First-principles data

formula & symmetry & experiment & method & result \\
\hline
monoclinic Cu7Hf2 & C2/m, monoclinic & - & r²SCAN & density of states at the Fermi level 0.56 per eV per atom \\
monoclinic zinc manganite & Cm, monoclinic & ZnMn2O4 (hetaerolite, I41/amd): refractive index 2.34 (at 589 nm, in the basal plane) & r²SCAN+U shifted to the HSE06 gap & index of refraction at 589 nm for light polarized 20° from the c-axis 2.35; refractive index at 589 nm for light polarized at 56° to a 2.51; n_b(589 nm) 2.54 \\
KTi5Se8 & C2/m & - & r²SCAN & average Bader volume per K atom 21.9 Å^3; average Bader volume per Ti atom 10.3 Å^3; average Bader volume per Se atom 29.2 Å^3 \\
VMnRuIr & F-43m & - & r²SCAN & density of states at the Fermi level 0.27 per eV per atom \\
tetragonal GaZnLa2 & P4/mmm, tetragonal & - & r²SCAN & plasma frequency 3.47 eV; root-mean-square Fermi velocity 3.62 ×10⁵ m/s; interconnect figure of merit ρλ 18.4 ×10⁻¹⁶ Ω m²; plasma frequency along the direction where it is lowest 3.24 eV; largest principal plasma frequency 3.89 eV; best-axis ρλ 16.6 ×10⁻¹⁶ Ω m² \\
monoclinic SrTl2P2O6 & C2/m, monoclinic & - & r²SCAN shifted to the HSE06 gap & long-wavelength limit of the optical refractive index n_∞ 1.91; ion-clamped dielectric constant 3.65; index of refraction n for 589 nm light 1.95; Δn (long-wavelength limit) 0.027; Δn at 589 nm 0.025; Abbe value 30 \\
tetragonal Au2PtSc & I-4m2, tetragonal & - & r²SCAN & volume per atom 17.0 Å³ per atom \\
monoclinic AlInAg2 & C2/m, monoclinic & - & r²SCAN & electron occupation of the 4d subshell per silver atom 9.8; E_F-referenced center of mass of the occupied Ag 4d partial DOS -5.38 eV; electron occupation of the 5s subshell per indium atom 1.2; E_F-referenced center of mass of the occupied In 5s partial DOS -5.69 eV; electron occupation of the 5p subshell per indium atom 2.3; E_F-referenced center of mass of the occupied In 5p partial DOS -3.72 eV \\